First-principles data

Q: What does PBEsol give for K4BeP2 (space group R-3m) (remark: doubtful)?
A: The ε_s is 8.